Simulation summary

When intact adsorbed BuNH2 on amorphous SiO2 with 4.1 OH per nm² (coverage 0.69 per nm²) is calculated with r2SCAN on r2SCAN+rVV10 geometries (remark: one small patch, and a learned potential made the glass; the surface is metastable, as it has a lower form), the vacuum level with the adsorbate relative to that of the adsorbate-free surface is -0.07 eV.

When the reaction Si2Cl6 → Si2Cl6* (between the inhibitors) at a full inhibitor layer of (dimethylamino)trimethylsilane (bound by SiMe3(NMe2) → SiC5H14N* + ½ H2; 2.0 per nm²) on bare tungsten(110) (cell footprint 1.48 nm²) is calculated with optB88-vdW//r2SCAN+rVV10 (remark: not checked against measurements; other bonds change too; the inhibitors move aside, over an unknown barrier), the energy of the adsorbed products relative to the separated reactants is -1.78 eV.

When an O atom (bonded to 3 In and 1 Zn; 3.12 Å from the defect) at an O vacancy (charge +2; the missing O was bonded to 1 In and 2 Ga; nearest metals Ga at 2.2 Å, In at 2.6 Å, Ga at 3.0 Å, Zn at 3.4 Å and In at 3.5 Å) in amorphous In-Ga-Zn oxide (In:Ga:Zn = 1:3:2) is calculated with r2SCAN (remark: not checked against measurements; a learned potential made the glass; includes a lasting rearrangement of the glass; without the cell's charged background, about 0.2 eV higher per unit of positive charge; with the core hole its sign may differ), the initial-state O 1s core-level binding energy shift relative to the O average in the defect-free film is -0.07 eV and the defect-induced initial-state shift in the O 1s binding energy of the same atom is 0.04 eV.

We ran rev-vdW-DF2 on an adlayer of dmap on Al-terminated θ-CuAl2(001) (1.83 nm² cell, dmap: 1-dimethylamino-2-propoxide) (remark: not checked against measurements; lies above a mixture of thinner and denser layers in rev-vdW-DF2) and found that its adlayer energy of formation normalised per adsorbate, 3.3 adsorbates per nm², reference gases CH4, H2O, NH3 and H2 is 2.89 eV.

We ran r2SCAN on a self-supporting film (orientation (110), thickness 0.61 nm) of NiAl intermetallic (No. 221) (3 atomic layers thick, top surface covered by an ordered chlorine overlayer at 8.6 atoms nm⁻²) (remark: not checked against measurements; the adsorbed atoms are so close that they probably repel and overlap) and found that its [E(slab + n Cl) − E(slab) − (n/2) E(Cl2)]/n without ZPE is -1.78 eV.

When an O atom (bonded to 2 In and 1 Ga; 3.20 Å from the defect) at interstitial H (charge +1; as a hydroxyl; nearest metals In at 2.6 Å, In at 2.6 Å, In at 3.0 Å, In at 3.1 Å and In at 3.2 Å) in amorphous oxide with a metal composition of In:Ga:Zn = 10:1:1 is calculated with LAK on r2SCAN geometries (remark: such values missed their lab check; a learned potential made the glass; includes a lasting rearrangement of the glass), the ¹⁷O NMR quadrupolar coupling parameter C_Q is 4.90 MHz.

When H interstitial near the interface of SiO2 and Si0.5Ge0.5(001) strained to Si (2.1 Å inside the Si0.5Ge0.5 from interface no. 1, bonded to 2 Si for the +1 charge state, to 1 Si for the -1 charge state) is calculated with HSE06 (remark: one site in one model; a metastable level; includes a wider rearrangement of the stack; its depth differs with its charge; this method missed its lab check; includes rebonding), the offset ΔQ of the potential energy minima in the configuration coordinate diagram, 0/-1 is 16.6 amu^½ Å.

We ran ωB97M-V//ωB97X-D3(BJ) on the gas-phase dissociation Fe(iPr-amd) → Fe + iPr-amd (iPr-amd: N,N'-diisopropylacetamidinato) (remark: not checked against measurements; a ground state's spin is unsure) and found that its bond strength (BDE, 0 K) is 2.63 eV.

We ran RPBE//rev-vdW-DF2 on the reaction Ru(EtCp)2(g) + 14 (CH3)2NNH2(g) → Ru(s) + 14 CH3NCH2(g) + 14 HCN(g) + 23 H2(g) (remark: this method missed its lab check, putting depositions too far uphill) and found that its ΔE_elec of reaction is 20.51 eV, its reaction Gibbs energy at 200 °C with all gaseous species at partial pressures of 1 bar is -11.40 eV, its reaction Gibbs energy at 300 °C with all gaseous species at partial pressures of 1 bar is -16.64 eV and its reaction Gibbs energy at 400 °C with all gaseous species at partial pressures of 1 bar is -21.96 eV.

When the gas-phase protolysis Cu(iPr-amd) + HI → CuI + HiPr-amd (HiPr-amd: N,N'-diisopropylacetamidine, iPr-amd: N,N'-diisopropylacetamidinate) is calculated with ωB97M-V//ωB97X-D3(BJ) (remark: this method missed its lab check on transition metals' reaction enthalpies), the ΔH_r(T = 298 K) is -112.7 kJ/mol, the reaction Gibbs energy Δ_rG at 100 °C and 1 bar is -118.3 kJ/mol, the reaction Gibbs energy Δ_rG at 200 °C and 1 bar is -120.0 kJ/mol, the reaction Gibbs energy Δ_rG at 300 °C and 1 bar is -121.7 kJ/mol and the reaction Gibbs energy Δ_rG at 400 °C and 1 bar is -123.3 kJ/mol.

We ran r2SCAN+rVV10 on a shorted capacitor of polar (Pca21) Hf0.5Zr0.5O2 (111) between Ru(0001) electrodes (6 cation planes thick, ordered alloy, hcp Ru strained to fit the film, abrupt single-domain model, polarization counted from cubic fluorite, with 1/2 O removed and 1/2 F added for each outermost cation at its top interface) (remark: not checked against measurements) and found that its ΔΦ_Bn (mean of top and bottom interfaces, up minus down polarization) is 0.01 eV, its energy of the up-polarized state relative to the down-polarized state is -0.08 J/m^2 and its bias V_TE on the top electrode for degenerate ±P states (linear approximation) is 0.12 V.

We ran r2SCAN on antimony on a phosphorus site at an antiphase domain boundary lying on (110) in indium phosphide (InP) (No. 216) (after in-plane rigid-body translation from the ideal configuration, in the 0 charge state) and found that its Bader charge on Sb at the site closest to the fault plane is -0.21 e, its shortest interatomic distance from Sb at the site adjacent to the fault plane (closest site) is 2.505 Å, its Bader charge of Sb far from the fault is -0.59 e, its distance between Sb and its closest neighboring atom, far from the fault is 2.749 Å and its V_rel (far from the fault) is 15.8 Å^3.